DFT results

crystal	space group	system	method	result
Nb2WCN2	P3m1	(11-20) surface, 5.9 Å film	DFT-r2SCAN	electron work function 4.26 eV
YLiSi	P-62m	(10-10) surface, 6.0 Å film	DFT-PBEsol	surface energy per unit area 1.46 J/m^2
K2PdO2	Immm	(010) face, 10.5 Å thick	DFT-PBEsol	VBM depth below vacuum 2.04 eV
Y2ScGaN4	Cm	-	HSEsol	calculated E_g 1.73 eV
GaVC2	P6_3mc	(11-20) face, 8.2 Å thick	DFT-PBEsol	calculated minimum vertical band gap 0.475 eV
BaCa3Ti4O12	Im-3m	-	rigid-ion Morse (force field)	mean atomic volume 11.8 Å^3/atom
CsICl2	R-3m	selenium atom occupying an iodine lattice site, 1-in-8 replacement	DFT-PBEsol	a-axis lattice constant 6.193 Å; lattice parameter c 12.18 Å; average bond length at the dopant site (2 nearest neighbors) 2.402 Å; relative change in mean atomic volume -1.320 %
TaMo2SbN2	P4mm	(110) face, 6.5 Å thick	PET-OMAD-S (machine-learned potential)	surface energy per unit area 1.19 J/m^2
GaAs	-	neutral interstitial lithium, 32 atoms/cell	DFT-PBE	greatest distance moved by any host atom 0.062 Å
Al2TaNbO8	Cm	neutral missing oxygen atom (site 4 of 8), 36 atoms/cell	DFT-PBEsol	mean outward relaxation of the nearest neighbours around the defect -0.036 Å; greatest distance moved by any host atom 0.122 Å
Ag3Cu5O4	P2/m	neutral Cu vacancy (8-fold site), 24-atom cell	DFT-PBE	mean outward relaxation of the nearest neighbours around the defect 0.011 Å; greatest distance moved by any host atom 0.086 Å
chalcopyrite CuGaSe2	I-42d	(110) surface, 3.9 Å film	DFT-PBEsol	surface energy per unit area 0.36 J/m^2
HfNbAlC	P-3m1	B substituting for C (next to 6 Hf), 1 in 8	DFT-PBEsol	ΔE_sub 1.48 eV
Ta3WMo2	Amm2	(010) face, 6.4 Å thick	DFT-r2SCAN	electron work function 3.91 eV
ordered InSe0.5S0.5	P6_3mc	2D form, N = 3 layers	r2SCAN+D3(BJ)	calculated minimum vertical band gap 1.404 eV
SrSnN2	P4/nmm	-	DFT-PBE	a-axis lattice constant 4.017 Å; lattice parameter c 8.491 Å